Within PBE0-D3(BJ)//ωB97X-D3(BJ), the gas-phase protolysis Pt(CH3)2(cod) + HN(CH3)2 → Pt(N(CH3)2)(CH3)(cod) + CH4 (cod: 1,5-cyclooctadiene) (remark: the same calculation in ωB97M-V missed its lab check on activation energies) is found to have an activation enthalpy at 298 K relative to the separated reactants on the singlet surface of 142.8 kJ mol⁻¹.